Simulation summary

## niobium disulphide (NbS2) in P6_3/mmc, no. 194, two-dimensional (2D) nanosheet, 4 layers
LDA+SOC results
E_vac − E_F: 6.37 eV

## CsMnP (100) in P4/nmm, no. 129, 9.5 Å film
DFT (LDA) results
E_vac − E_F: 2.44 eV

## L10 NiCu (110), 7.0 Å film
DFT-PBE results
E_vac − E_F: 4.86 eV

## ordered W0.4Mo0.6 (100) in C2/m, no. 12, 12.9 Å film
DFT-r2SCAN results
E_vac − E_F: 4.11 eV

## D019 MoCo3 (0001), 4.1 Å film
DFT-PBE results
E_vac − E_F: 4.95 eV

## LaGa2, (11-20) film, about 8 Å thick, with Ge for the outermost Ga
DFT-PBEsol results
E_vac − E_F: 3.88 eV

## YAlSi in Cmcm, (100) surface, 8.0 Å film
DFT-PBE results
E_vac − E_F: 3.52 eV

## L10 NiFe (101) in P4/mmm, no. 123, 10.1 Å film
DFT-r2SCAN results
E_vac − E_F: 4.97 eV